Simulation summary

Task: estimate the r2SCAN+rVV10 result for a surface Hf atom (bonded to 4 O and 2 F, and to Cl of the adsorbate; 1.0 Å below the adsorbate-free surface's top heavy atom) beside intact adsorbed TiCl4 on fluorinated m-HfO₂(001) with 7.6 bridging F/nm² (surface coverage 0.95 nm⁻²) (remark: one of several forms of this termination; the surface is metastable, as it has a lower form).
Answer: smallest bonded Hf–O distance 1.93 Å, length of the longest hafnium–oxygen bond 2.27 Å, smallest bonded Hf–F distance 2.09 Å, length of the longest hafnium–fluorine bond 2.16 Å and Hf–Cl bond length to the adsorbate 2.69 Å